Relaxed structures from a DFT study of the reaction O-SiMe2Cl* + H2O → O-SiMe2(OH)* + HCl (co-reactant's ligand exchange; following O-H* + SiMe2Cl2 → O-SiMe2Cl* + HCl; the grafted Si is bonded to one O of the surface) on α-cristobalite SiO2(101) with 4.9 single silanols per nm²

They can include metastable forms, forms that only their symmetry keeps from distorting, and reference structures, such as a clean host or a free molecule. Many lattices were held, and may come from another functional. Learned potentials proposed many of the starting structures, and made any amorphous part.

A slab (2 C, 1 Cl, 21 H, 64 O and 33 Si atoms), relaxed in r2SCAN+rVV10 with the first 40 atoms held:
121
Lattice="12.8567 0 0 -2.0524 12.6918 0 0 0 25" pbc="T T F"
H 7.08 2.814 6
H 3.353 5.987 6
H -0.375 9.16 6
H 8.755 12.333 6
H 1.73 0.184 6.474
H 10.859 3.357 6.474
H 7.132 6.53 6.474
H 3.405 9.703 6.474
O 5.86 1.102 7.332
O 2.133 4.275 7.332
O 11.262 7.448 7.332
O 7.535 10.621 7.332
Si 6.589 2.542 7.355
Si 2.862 5.715 7.355
Si -0.866 8.888 7.355
Si 8.264 12.061 7.355
Si 2.254 0.295 7.843
O 9.267 0.518 7.774
Si 11.383 3.467 7.843
O 5.539 3.691 7.774
Si 7.656 6.64 7.843
O 1.812 6.864 7.774
Si 3.929 9.813 7.843
O 10.941 10.037 7.774
O 0 2.816 7.898
O 9.129 5.989 7.898
O 5.402 9.162 7.898
O 1.675 12.335 7.898
Si 5.232 0.017 8.345
O 2.383 1.84 8.29
Si 1.505 3.19 8.345
O 11.512 5.013 8.29
Si 10.634 6.363 8.345
O 7.785 8.186 8.29
Si 6.907 9.536 8.345
O 4.058 11.358 8.29
O 7.806 2.577 8.414
O 4.078 5.75 8.414
O 0.351 8.923 8.414
O 9.481 12.096 8.414
Si 9.107 1.72 8.852
O 10.409 2.676 8.866
Si 5.38 4.894 8.852
O 6.682 5.849 8.865
Si 1.651 8.065 8.854
O 2.953 9.021 8.867
Si 10.776 11.237 8.851
O -0.773 12.188 8.868
O 5.258 0.632 9.84
O 1.53 3.814 9.833
O 10.664 7.01 9.821
O 6.929 10.182 9.821
O 8.913 1.15 10.349
O 10.532 10.663 10.34
O 5.195 4.331 10.355
O 1.459 7.491 10.354
O 9.22 5.321 11.212
O 5.456 8.518 11.218
Si 4.6 0.401 11.295
O 0.089 2.134 11.255
Si 0.865 3.556 11.276
Si 9.988 6.746 11.256
Si 6.251 9.932 11.257
O 1.73 11.693 11.274
O 3.606 1.633 11.621
O -0.159 4.763 11.607
O 8.953 7.937 11.593
O 5.237 11.138 11.599
Si 9.395 1.353 11.883
Si 5.679 4.552 11.886
Si 1.924 7.695 11.893
Si 11.033 10.834 11.869
O -0.353 10.187 12.02
O 10.864 0.728 12.112
O 7.148 3.936 12.133
O 3.4 7.097 12.144
O 9.524 2.917 12.27
O 5.79 6.118 12.268
O 2.024 9.258 12.292
O -1.677 12.392 12.276
O 5.75 0.397 12.435
Si 12.411 1.087 12.381
O 2.021 3.584 12.41
Si 8.699 4.3 12.367
O 11.147 6.763 12.387
Si 4.946 7.49 12.369
O 7.41 9.933 12.386
Si 1.164 10.625 12.351
Si -0.393 5.893 12.744
Si 8.721 9.057 12.744
O 8.337 0.585 12.829
Si 3.368 2.762 12.761
O 4.626 3.775 12.836
O 0.878 6.893 12.836
O 10 10.043 12.831
Si 5.041 12.243 12.774
O -0.238 1.768 13.848
O 8.928 5.008 13.819
O 5.163 8.2 13.825
O 1.304 11.308 13.807
O 3.069 2.071 14.204
H 9.832 4.957 14.164
O -0.743 5.181 14.167
H 6.073 8.176 14.161
O 8.356 8.326 14.153
H 4.943 10.554 14.224
O 4.86 11.516 14.211
H 0.601 1.577 14.286
H -0.356 4.314 14.335
H 8.71 7.44 14.296
H 3.694 1.4 14.497
H 0.962 8.49 15.141
H 2.63 9.017 15.407
Si 1.102 10.935 15.393
C 1.59 9.183 15.709
Cl -0.919 11.148 15.781
H 3.056 12.264 16.032
H 3.601 0.463 16.393
C 2.03 12.173 16.402
H 1.496 8.932 16.768
H 2.072 11.854 17.447

A slab (2 C, 1 Cl, 21 H, 64 O and 33 Si atoms), relaxed in r2SCAN+rVV10 with the first 40 atoms held:
121
Lattice="12.8567 0 0 -2.0524 12.6918 0 0 0 25" pbc="T T F"
H 7.08 2.814 6
H 3.353 5.987 6
H -0.375 9.16 6
H 8.755 12.333 6
H 1.73 0.184 6.474
H 10.859 3.357 6.474
H 7.132 6.53 6.474
H 3.405 9.703 6.474
O 5.86 1.102 7.332
O 2.133 4.275 7.332
O 11.262 7.448 7.332
O 7.535 10.621 7.332
Si 6.589 2.542 7.355
Si 2.862 5.715 7.355
Si -0.866 8.888 7.355
Si 8.264 12.061 7.355
Si 2.254 0.295 7.843
O 9.267 0.518 7.774
Si 11.383 3.467 7.843
O 5.539 3.691 7.774
Si 7.656 6.64 7.843
O 1.812 6.864 7.774
Si 3.929 9.813 7.843
O 10.941 10.037 7.774
O 0 2.816 7.898
O 9.129 5.989 7.898
O 5.402 9.162 7.898
O 1.675 12.335 7.898
Si 5.232 0.017 8.345
O 2.383 1.84 8.29
Si 1.505 3.19 8.345
O 11.512 5.013 8.29
Si 10.634 6.363 8.345
O 7.785 8.186 8.29
Si 6.907 9.536 8.345
O 4.058 11.358 8.29
O 7.806 2.577 8.414
O 4.078 5.75 8.414
O 0.351 8.923 8.414
O 9.481 12.096 8.414
Si 10.775 11.238 8.847
Si 9.109 1.721 8.852
O 10.41 2.678 8.864
Si 5.379 4.892 8.852
O 6.681 5.848 8.865
Si 1.65 8.064 8.854
O 2.952 9.022 8.867
O -0.772 12.187 8.869
O 5.255 0.624 9.843
O 1.536 3.832 9.823
O 10.677 7.015 9.817
O 6.906 10.174 9.829
O 5.194 4.306 10.347
O 1.454 7.481 10.349
O 10.518 10.666 10.335
O 8.944 1.153 10.353
O 0.144 2.111 11.231
O 9.216 5.332 11.193
Si 9.999 6.749 11.249
Si 4.619 0.39 11.307
Si 0.88 3.554 11.264
O 5.464 8.526 11.272
Si 6.26 9.938 11.29
O 1.753 11.678 11.305
O 3.609 1.61 11.638
O -0.169 4.732 11.611
O 8.974 7.945 11.587
O 5.264 11.152 11.66
Si 9.433 1.376 11.883
Si 5.691 4.531 11.874
Si 1.936 7.663 11.886
Si 11.045 10.826 11.852
O -0.345 10.166 11.971
O 10.903 0.753 12.132
O 7.163 3.914 12.111
O 3.409 7.056 12.113
O 5.806 6.097 12.234
O 9.563 2.944 12.254
Si 8.706 4.307 12.349
O 2.028 9.226 12.293
Si 1.167 10.589 12.344
O -1.65 12.378 12.279
O 5.768 0.396 12.441
Si 12.458 1.088 12.375
O 2.044 3.601 12.388
O 11.156 6.751 12.381
Si 4.947 7.459 12.387
O 7.446 9.933 12.391
Si -0.391 5.873 12.742
O 8.373 0.627 12.833
Si 3.376 2.76 12.754
O 4.649 3.749 12.837
O 0.887 6.861 12.828
Si 8.749 9.052 12.751
O 10.029 10.045 12.84
Si 5.081 12.283 12.817
O -0.151 1.777 13.834
O 8.919 5.03 13.798
O 1.252 11.233 13.83
O 5.105 8.085 13.871
H 0.769 1.772 14.141
O 3.009 2.092 14.197
H 9.819 4.977 14.156
O -0.751 5.173 14.169
H 8.676 7.379 14.234
H 5.999 8.238 14.204
O 8.441 8.314 14.166
H -0.379 4.3 14.341
O 5.006 11.67 14.304
H 3.599 1.411 14.534
H 4.389 10.959 14.52
H -0.075 8.56 14.707
H -1.278 9.813 15.056
C -0.321 9.389 15.378
Si 1.023 10.651 15.352
Cl 2.781 9.693 15.887
H 2.001 0.025 16.131
H -0.447 8.977 16.383
H 3.739 0.022 16.52
C 0.784 12.097 16.473
H 0.564 11.768 17.492

A slab (2 C, 1 Cl, 21 H, 64 O and 33 Si atoms), relaxed in r2SCAN+rVV10 with the first 40 atoms held:
121
Lattice="12.8567 0 0 -2.0524 12.6918 0 0 0 25" pbc="T T F"
H 7.08 2.814 6
H 3.353 5.987 6
H -0.375 9.16 6
H 8.755 12.333 6
H 1.73 0.184 6.474
H 10.859 3.357 6.474
H 7.132 6.53 6.474
H 3.405 9.703 6.474
O 5.86 1.102 7.332
O 2.133 4.275 7.332
O 11.262 7.448 7.332
O 7.535 10.621 7.332
Si 6.589 2.542 7.355
Si 2.862 5.715 7.355
Si -0.866 8.888 7.355
Si 8.264 12.061 7.355
Si 2.254 0.294 7.843
O 9.266 0.518 7.774
Si 11.383 3.467 7.843
O 5.539 3.691 7.774
Si 7.656 6.64 7.843
O 1.812 6.864 7.774
Si 3.929 9.813 7.843
O 10.942 10.037 7.774
O 0 2.816 7.898
O 9.129 5.989 7.898
O 5.402 9.162 7.898
O 1.675 12.335 7.898
Si 5.232 0.017 8.345
O 2.383 1.84 8.29
Si 1.505 3.19 8.345
O 11.512 5.013 8.29
Si 10.634 6.363 8.345
O 7.785 8.186 8.29
Si 6.907 9.536 8.345
O 4.058 11.358 8.29
O 7.806 2.577 8.414
O 4.078 5.75 8.414
O 0.351 8.923 8.414
O 9.48 12.096 8.414
Si 10.775 11.238 8.847
Si 9.11 1.721 8.853
O 10.41 2.679 8.864
Si 5.379 4.892 8.854
O 6.68 5.848 8.866
Si 1.648 8.064 8.852
O 2.953 9.019 8.868
O -0.772 12.187 8.869
O 5.253 0.642 9.837
O 1.537 3.836 9.82
O 10.679 7.017 9.816
O 6.919 10.153 9.838
O 1.433 7.478 10.343
O 10.521 10.665 10.334
O 8.951 1.154 10.357
O 5.194 4.308 10.35
O 0.144 2.116 11.23
O 9.218 5.334 11.191
Si 10.004 6.749 11.249
Si 4.623 0.393 11.302
Si 0.885 3.556 11.263
O 5.483 8.528 11.326
Si 6.292 9.93 11.308
O 1.793 11.661 11.271
O -0.162 4.735 11.612
O 8.982 7.945 11.594
O 3.595 1.588 11.663
O 5.312 11.162 11.659
Si 11.066 10.828 11.846
Si 9.444 1.38 11.885
Si 5.69 4.523 11.88
Si 1.934 7.652 11.872
O -0.32 10.171 11.945
O 10.912 0.756 12.143
O 7.167 3.912 12.111
O 3.403 7.024 12.064
O 9.571 2.949 12.255
Si 8.709 4.31 12.347
O 5.799 6.087 12.254
O 2.048 9.213 12.281
Si 1.196 10.581 12.314
O -1.635 12.381 12.267
O 5.786 0.417 12.425
Si 12.47 1.088 12.376
O 2.051 3.6 12.381
O 11.161 6.748 12.381
Si 4.926 7.442 12.399
O 7.475 9.93 12.413
Si -0.386 5.873 12.744
O 8.382 0.634 12.839
Si 3.371 2.751 12.772
O 4.657 3.727 12.841
O 0.892 6.862 12.833
Si 8.784 9.049 12.766
O 10.064 10.042 12.843
Si 5.086 12.289 12.798
O -0.13 1.77 13.836
O 8.92 5.032 13.797
O 1.274 11.247 13.782
O 4.989 8.028 13.907
H 0.795 1.784 14.131
H 9.824 4.995 14.147
O 2.977 2.122 14.221
O -0.745 5.17 14.171
H 8.651 7.358 14.22
O 8.519 8.315 14.188
H 5.819 8.398 14.226
O 4.925 11.544 14.223
H -0.379 4.293 14.335
H 3.584 1.527 14.68
H 4.383 11.959 14.904
H 3.149 9.352 15.284
H 1.59 8.53 15.411
Si 1.29 10.95 15.383
H -1.059 10.338 15.629
C 2.172 9.385 15.775
H -0.849 12.087 15.771
C -0.419 11.121 16.05
Cl 2.424 12.543 16.169
H 2.315 9.263 16.852
H -0.445 11.034 17.138

A slab (2 C, 1 Cl, 21 H, 64 O and 33 Si atoms), relaxed in r2SCAN+rVV10 with the first 40 atoms held:
121
Lattice="12.8567 0 0 -2.0524 12.6918 0 0 0 27.5" pbc="T T F"
H 7.08 2.814 6
H 3.353 5.987 6
H -0.375 9.16 6
H 8.755 12.333 6
H 1.73 0.184 6.474
H 10.859 3.357 6.474
H 7.132 6.53 6.474
H 3.405 9.703 6.474
O 5.86 1.102 7.332
O 2.133 4.275 7.332
O 11.262 7.448 7.332
O 7.535 10.621 7.332
Si 6.589 2.542 7.355
Si 2.862 5.715 7.355
Si -0.866 8.888 7.355
Si 8.264 12.061 7.355
Si 2.254 0.294 7.843
O 9.266 0.518 7.774
Si 11.383 3.467 7.843
O 5.539 3.691 7.774
Si 7.656 6.64 7.843
O 1.812 6.864 7.774
Si 3.929 9.813 7.843
O 10.942 10.037 7.774
O 0 2.816 7.898
O 9.129 5.989 7.898
O 5.402 9.162 7.898
O 1.675 12.335 7.898
Si 5.232 0.017 8.345
O 2.383 1.84 8.29
Si 1.505 3.19 8.345
O 11.512 5.013 8.29
Si 10.634 6.363 8.345
O 7.785 8.186 8.29
Si 6.907 9.536 8.345
O 4.058 11.358 8.29
O 7.806 2.577 8.414
O 4.078 5.75 8.414
O 0.351 8.923 8.414
O 9.48 12.096 8.414
Si 10.775 11.238 8.847
Si 9.109 1.721 8.853
O 10.41 2.678 8.864
Si 5.378 4.892 8.853
O 6.68 5.848 8.866
Si 1.648 8.064 8.852
O 2.953 9.019 8.869
O -0.772 12.187 8.869
O 5.251 0.642 9.838
O 1.538 3.836 9.821
O 10.681 7.016 9.817
O 6.92 10.155 9.837
O 5.19 4.307 10.349
O 1.432 7.48 10.343
O 10.522 10.663 10.334
O 8.95 1.154 10.357
O 0.151 2.116 11.234
O 9.223 5.333 11.192
Si 4.624 0.395 11.303
Si 0.889 3.557 11.264
Si 10.008 6.748 11.251
O 5.483 8.528 11.32
Si 6.292 9.931 11.307
O 1.793 11.664 11.278
O -0.159 4.736 11.613
O 8.985 7.943 11.598
O 3.597 1.591 11.665
O 5.312 11.162 11.658
Si 11.067 10.826 11.846
Si 9.446 1.379 11.885
Si 5.691 4.523 11.876
Si 1.935 7.653 11.872
O -0.319 10.17 11.945
O 10.914 0.756 12.137
O 7.168 3.911 12.101
O 3.405 7.024 12.059
O 5.801 6.087 12.249
O 9.572 2.948 12.256
Si 8.709 4.308 12.344
O 2.049 9.214 12.282
Si 1.196 10.581 12.318
O -1.634 12.38 12.265
O 5.79 0.421 12.423
Si 12.472 1.087 12.376
O 2.056 3.605 12.382
O 11.165 6.747 12.383
Si 4.928 7.442 12.394
O 7.474 9.927 12.412
Si -0.382 5.872 12.747
O 8.386 0.632 12.84
Si 3.374 2.754 12.774
O 4.661 3.729 12.843
O 0.896 6.863 12.834
Si 8.784 9.049 12.768
O 10.063 10.044 12.844
Si 5.088 12.29 12.797
O -0.132 1.766 13.839
O 8.912 5.031 13.796
O 1.271 11.245 13.787
O 4.991 8.029 13.901
H 0.792 1.78 14.134
O 2.979 2.127 14.223
H 9.81 4.988 14.155
O -0.735 5.169 14.175
H 8.648 7.361 14.223
O 8.52 8.318 14.193
H 5.821 8.398 14.221
O 4.925 11.543 14.221
H -0.371 4.29 14.335
H 3.587 1.534 14.684
H 4.388 11.963 14.903
H 3.174 9.361 15.282
H 1.616 8.538 15.417
Si 1.308 10.955 15.388
H -1.036 10.335 15.67
C 2.199 9.394 15.776
H -0.829 12.085 15.807
C -0.392 11.12 16.08
Cl 2.442 12.557 16.16
H 2.345 9.275 16.853
H -0.401 11.034 17.169
